Calculated properties

Compound  Space group  System  Functional  Remark  Result
amorphous In2O3  -  In atom (bonded to 6 O; 2.74 Å from the defect) at two interstitial H from a split H2 (charge 0; as one H on metal and a hydroxyl; the metals nearest to either H are In at 1.7 Å, In at 2.7 Å, In at 2.8 Å, In at 2.9 Å and In at 3.2 Å)  DFT (r2SCAN)  not checked against measurements; a learned potential made the glass; includes a lasting rearrangement of the glass; with the core hole its sign may differ  initial-state In 1s binding-energy shift (relative to its element's mean in the defect-free film) -0.20 eV; initial-state In 1s binding-energy shift (relative to the same atom without the defect) -0.09 eV
a C vacancy near the interface of SiO2 on 4H-SiC(1-100)  -  2.1 Å into the 4H-SiC from interface 2, at a site bonded to 4 Si, Fermi level at the VBM of 4H-SiC, against graphite  hybrid DFT (HSE06)  one site in one model; the defect moves or rebonds away from this site; not checked against measurements  formation energy (charge +2) 0.76 eV; formation energy (charge +1) 2.43 eV
added helium atom in amorphous Ti35Al15N50  -  in one cell, at the most stable site, with nearby atoms N 2.35, N 2.42, Al 2.46, Ti 2.48, N 2.50, N 2.50, N 2.56, N 2.59, Ti 2.59, Al 2.61, N 2.64, Ti 2.67, Ti 3.02, Ti 3.08 Å away  DFT (r2SCAN)  a learned potential made the glass  Bader charge of He -0.07 e; rough partial volume of He 3.1 Å³; change in the cell's magnetic moment on adding He -0.05 μB; largest displacement of a host atom (one of N) 0.13 Å
La/Mo co-substituted Pca2₁ ZrO2 (La on 6.25% of cation sites, Mo on 3.12% of cation sites)  -  cell relaxed to zero stress, single Zr29La2MoO64 SQS, lowest-energy polarization inversion path found with no imposed uniformity, 32 f.u.  r²SCAN+rVV10  not checked against measurements  switching barrier 12.3 meV per formula unit
4H-SiC  P63mc  Mg on Si's site next to P on C's site, 4H polytype, charge +1, spin 1, on the quasi-cubic site of C and the quasi-cubic site of Si, about Cs symmetry, nucleus: Si with 4 C at 1.85 to 1.88 Å, 1.85 Å from the atom with the most spin, mean of 2 alike, the higher in isotropic coupling's size of 2 such  DD-PBE0 on HSE06 geometries  -  net spin on the atom (in its Voronoi cell) 0.003 electrons
amorphous In-Zn oxide (In:Zn = 2:1)  -  O atom (bonded to 4 In; 2.60 Å from the defect) at an O vacancy (charge 0; the missing O was bonded to 3 In; nearest metals In at 1.6 Å, In at 2.0 Å, In at 2.4 Å, Zn at 3.1 Å and In at 3.5 Å)  DFT (r2SCAN)  such values missed their lab check; a learned potential made the glass  quadrupole coupling C_Q of ¹⁷O -1.78 MHz; field-gradient asymmetry η 0.46
one absorbed water molecule (undissociated or split into a hydroxyl pair) in an amorphous oxide with cation ratio In:Ga:Zn = 1:2:1  -  Fermi level at E_C, referenced to water vapour  DFT (r2SCAN)  a learned potential made the glass; not checked against measurements, and a related check on crystals missed; without dispersion  standard deviation over sites beside voids of the formation energy (charge 0, as two hydroxyls) 0.30 eV; standard deviation over sites beside voids of the formation energy (charge 0, as a whole molecule) 0.24 eV
hexagonal La2O3  P-3m1, no. 164  Si–Si defect pair (Si_La–Si_La), lowest-energy structure taken separately for each charge  hybrid DFT (HSE06)  not checked against measurements  lowest principal value of the elastic dipole (positive if it expands the crystal) (charge 0) -14.9 eV; middle principal value of the elastic dipole (positive if it expands the crystal) (charge 0) -11.2 eV; highest principal value of the elastic dipole (positive if it expands the crystal) (charge 0) 2.4 eV
ferroelectric orthorhombic HfO2  -  Hf-site La (La_Hf), defect charge 0, electron spin 1/2, point symmetry ~C1  PBEsol on HSE06 geometries  a lower, rearranged state exists; the electron may be partly the host's own  net spin on all the Hf atoms -0.01 electrons; net spin on all the La atoms 0.04 electrons; net spin on all the O atoms 0.98 electrons
thermal ALD of ScSi on Sc/Si-terminated ScSi(010) (axes c < a < b) from ScCp3, then SiH3Cl  -  doses: 10 Pa for 2 s then 100 Pa for 10 s, with 5 s purges  a mean-field microkinetic model on rev-vdW-DF2 (worse than guessing on published processes)  this model missed its lab check; the model has no silicide that is richer in Si; the precursor already loosens a ligand as it lands; the model has no sink for the precursor's carbon, so any that stays limits growth; no growth of ScSi, with solid SiC favoured; that may be false, as this functional puts deposition too far uphill  net Sc growth per cycle (200 °C) 0.00 atoms/nm²; net Sc growth per cycle (300 °C) 0.00 atoms/nm²; net Sc growth per cycle (400 °C) 0.00 atoms/nm²
N dangling bond (backed by three Si) near the interface of Si3N4 on Si(111)  -  5.2 Å into the amorphous Si3N4 from interface 1, total charge 0, reaction: N-H → bare N + H on a nearby anion  DFT (r2SCAN)  one path at one site in one model; only H's modes are counted; not checked against measurements  zero-point correction to the forward barrier (with hydrogen) -0.154 eV; zero-point correction to the forward barrier (with deuterium) -0.109 eV; zero-point correction to the reverse barrier (with hydrogen) -0.145 eV; zero-point correction to the reverse barrier (with deuterium) -0.102 eV; zero-point correction to the reaction energy (with hydrogen) -0.009 eV; zero-point correction to the reaction energy (with deuterium) -0.007 eV
CH3CHI_ad on the ruthenium (0001) facet already bearing Cp ligands at a surface density of 1.9 nm⁻²  -  in-plane cell area 1.59 nm²  rev-vdW-DF2  an adsorbed state may be short-lived  net Bader charge on the adsorbate -0.12 e; work function change on adsorption 0.03 eV; highest harmonic wavenumber of the adsorbate 3030 cm-1
amorphous InGaZnO4 with a low mass density of 5.53 g cm⁻³  -  O atom (bonded to 1 In and 3 Zn; 3.05 Å from the defect) at two interstitial H from a split H2 (charge 0; as one H on metal and a hydroxyl; the metals nearest to either H are Zn at 1.7 Å, Zn at 1.7 Å, Zn at 2.3 Å, Ga at 2.4 Å and Ga at 2.6 Å)  DFT (r2SCAN)  not checked against measurements; a learned potential made the glass; with the core hole its sign may differ  initial-state O 1s binding-energy shift (relative to its element's mean in the defect-free film) 0.27 eV; initial-state O 1s binding-energy shift (relative to the same atom without the defect) 0.15 eV
gaseous ZrO  -  name: zirconium monoxide  r²SCAN-D4//ωB97X-D3(BJ)  a ground state's spin is unsure  adiabatic electron affinity 1.08 eV
amorphous In-Zn oxide (In:Zn = 1:1)  -  In atom (with a share of the trapped electrons; neighbours O at 2.15, 2.29, 2.29, 2.36 and 2.38 Å; nearest metal Zn at 2.79 Å; 3.97 Å from the defect) at an O vacancy holding one H (charge -1; as H on metal; the missing O was bonded to 1 In and 2 Zn; nearest metals Zn at 1.8 Å, In at 2.4 Å, Zn at 2.4 Å, In at 3.4 Å and Zn at 3.7 Å)  LAK on r²SCAN geometries  such values missed their lab check, which had only other elements; a learned potential made the glass; it may ionize in a larger cell; metals trap two of the electrons, and in HSE06 such forms are almost never as stable as charge +1  quadrupole coupling C_Q of ¹¹⁵In 219 MHz; field-gradient asymmetry η 0.40
Pca2_1 ZrO2 (111) slab in vacuum (6 cation layers)  -  polar axis c, with 1 × (OH⁻ added on the positive face and H⁺ added on the negative face), doped with 2 N for O and 1 O vacancy per 46 Å² cell, dopants in the outermost cation layer at the polarization's positive face  r²SCAN on r²SCAN+rVV10 geometries  the same calculation in r2SCAN+rVV10 missed its lab check; includes a lasting rearrangement of the host; the doped film is only metastable with the dopants in the middle  segregation energy from the film's middle (negative if favorable) -0.958 eV per N
clean GaN(10-10)  -  C atom (in C2H5; bonded to 2 H and C, and to Ga of the surface; one of 2 alike) of reacted AlEt3 (split into C2H5Al (on Ga and N) and 2 × C2H5 (on Ga)), coverage = 1.01/nm2  HSE06 ΔSCF on r²SCAN+rVV10 geometries  its lab check passed, but had no case like this; other products may be lower  core-level C 1s binding energy (from the vacuum level of the adsorbate-free surface, calibrated to one measured line) 288.56 eV
rutile SnO2  -  In–Sb defect pair (In_Sn–Sb_Sn), charge +1, spin 1/2, about Cs symmetry, nucleus: Sn with 6 O at 2.04 to 2.12 Å, 4.88 Å from the atom with the most spin, mean of 2 alike  DD-PBE0 on HSE06 geometries  the isotropic part lacks core polarization  isotropic ¹¹⁹Sn hyperfine coupling a 12.4 MHz; axial ¹¹⁹Sn hyperfine coupling b (A∥ = a + 2b) -0.67 MHz
cubic Y2O3  -  Y-site Cu (Cu_Y), -2 charge state, on the yttrium site with 6 oxygen neighbors between 2.25 and 2.33 Å  DFT (r2SCAN)  -  Bader charge of Y (mean over 2 atoms 3.3 Å from the defect's centre) 2.20 e; Bader charge of Y (one atom 3.5 Å from the defect's centre) 2.21 e; Bader charge of Y (mean over 3 atoms 3.6 Å from the defect's centre) 2.19 e; Bader charge of Y (one atom 3.8 Å from the defect's centre) 2.20 e; Bader charge of Y (one atom 4.0 Å from the defect's centre) 2.20 e; Bader charge of O (one atom 4.0 Å from the defect's centre) -1.47 e
2H-WSe2  -  Mo–H defect pair (Mo_W–H_i), 2H polytype, at the measured lattice, charge 0, C2v symmetry, local vibrational mode: the 3rd highest of 3  RPBE  -  harmonic wavenumber (72-site cell, one k-point) 807 cm-1
CH3C(CH2)NCH2 adsorbed on Ni/Si-terminated NiSi(010) (axes b < a < c)  -  -  rev-vdW-DF2  -  zero-point energy change on adsorption 0.07 eV; net Bader charge on the adsorbate -1.39 e; work function change on adsorption (one adsorbate per 1.16 nm²) -1.00 eV; highest harmonic wavenumber of the adsorbate 3050 cm-1
beta-Si3N4 (10-10) (clean surface)  -  surface N atom (bonded to 3 Si; 2.0 Å below the adsorbate-free surface's top heavy atom; N-Si 1.75 to 1.77 Å) beside intact adsorbed aniline, coverage = 0.76/nm2  r²SCAN ΔSCF on r²SCAN+rVV10 geometries  its lab check passed, but had no case like this; at best metastable, as a reacted form is lower; a bond of the surface opens  core-level N 1s binding energy (from the vacuum level of the adsorbate-free surface, calibrated to one measured line) 403.35 eV; core-level N 1s binding-energy shift (relative to the substrate's own line) -0.17 eV; initial-state part of the N 1s shift (relative to the substrate's own line) 0.05 eV; final-state (screening) part of the N 1s shift (relative to the substrate's own line) -0.22 eV
amorphous mixed oxide of indium, gallium and zinc in the atomic proportions 1:1:4  -  O atom (neighbours Zn at 1.96 Å (which has 4 O), Zn at 2.04 Å (4 O), Zn at 2.05 Å (4 O), In at 2.14 Å (5 O); 2.43 Å from the defect) at an O vacancy (charge +2; the missing O was bonded to 1 In and 3 Zn; nearest metals Zn at 1.8 Å, Zn at 2.0 Å, Zn at 2.2 Å, In at 2.4 Å and Ga at 3.5 Å), spectral broadening 1 eV, measured ZnO peak used as the energy calibration standard  LAK with a full core hole on r²SCAN geometries  not checked against measurements; a learned potential made the glass  peak cross-section of the O K-edge absorption (1st of 2 peaks) 1.24 Mb; peak cross-section of the O K-edge absorption (2nd of 2 peaks) 0.56 Mb
NbB2  P6/mmm, no. 191  vacancy-assisted Zn migration, substitutional on the Nb site, paired with V_Nb  RPBE on r²SCAN geometries  not checked against measurements  solute-vacancy binding energy (positive if they attract) 0.05 eV
gaseous SnH3(NEt2)  -  name: (diethylamido)trihydridotin  CCSD(T)//ωB97X-D3(BJ)  not checked against measurements  vertical ionization energy 7.94 eV; adiabatic ionization energy 7.38 eV
trimethylsilyldimethylamine adsorbed on unpassivated silver (111)  -  coverage 0.87 × 10¹⁴ cm⁻², molecular state  r²SCAN+rVV10  -  deformation energy of the surface 0.05 eV; deformation energy of the adsorbate 0.10 eV; interaction energy of the deformed adsorbate and surface -1.02 eV; nonlocal dispersion term of the adsorption energy -0.57 eV
amorphous mixed oxide of indium, gallium and zinc in the atomic proportions 2:3:1  -  O atom (neighbours In at 2.08 Å (which has 5 O), In at 2.08 Å (6 O), Zn at 2.15 Å (5 O), In at 2.50 Å (5 O); 3.76 Å from the defect) at an O vacancy (charge 0; the missing O was bonded to 3 In and 1 Ga; nearest metals In at 1.7 Å, In at 2.3 Å, Ga at 2.5 Å, Ga at 2.8 Å and In at 2.8 Å)  HSE06 ΔSCF on r²SCAN geometries  not checked against measurements; a learned potential made the glass  core-level O 1s binding-energy shift (relative to its element's mean in the defect-free film) -0.96 eV
α-Al2O3  R-3c, no. 167  Y–vacancy defect pair (Y_Al–V_O), spin-polarized, total moment 1 μB at charge state -1 and 0 μB at charge state -2  HISS  the spin is unsure; this method missed its lab check  transition level above valence band (-1/-2) 8.61 eV; transition level below conduction band (-1/-2) 0.83 eV
RuTi  Pm-3m  F migration by the interstitial mechanism, under 1 bar each of HF and H2, as if the solution stayed dilute and no compound formed  RPBE + harmonic transition-state theory on rescaled r²SCAN geometries and vibrations  not checked against measurements  log10 of the permeability in atoms/(m s) (100 °C) -40.1; log10 of the permeability in atoms/(m s) (400 °C) -14.4; log10 of the permeability in atoms/(m s) (800 °C) -2.5
Ti-doped Σ5 (001) twist grain boundary of fcc Cu  -  solute in place of Cu, solute density per area 1.56 nm⁻²  DFT (PBEsol)  the functionals differ on the solute's moment  magnetic moment of the Ti solute 0.00 μB
amorphous mixed oxide of indium, gallium and zinc in the atomic proportions 3:1:1  -  In atom (bonded to 5 O; 3.93 Å from the defect) at an O vacancy (charge 0; the missing O was bonded to 1 In and 2 Ga; nearest metals In at 1.4 Å, Ga at 1.8 Å, Ga at 2.3 Å, In at 3.5 Å and In at 3.5 Å)  DFT (r2SCAN)  such values missed their lab check, which had only other elements; a learned potential made the glass; it may ionize in a larger cell  quadrupole coupling C_Q of ¹¹⁵In 66 MHz; field-gradient asymmetry η 0.59
amorphous SiO2 with a surface OH density of 4.1 nm⁻²  -  band of the antisymmetric C-H stretch of CH3 bonded to O (6 modes per cell) at the reacting site before the step O-H* + O-Hf(OMe)3* → (O)2Hf(OMe)2* + MeOH (earlier: Hf(OMe)4 monomer binds at O-H and loses OMe as MeOH), in-plane cell area of 1.5 nm²  rev-vdW-DF2  such values missed their lab check in r2SCAN+rVV10; one small patch, and a learned potential made the glass  harmonic wavenumber (intensity-weighted mean) 2970 cm-1